Simulation summary

The (310) surface of La2SiP2O2 in Ibam was studied in r2SCAN meta-GGA, where its E<sub>surf</sub> equals 0.7 J m-2.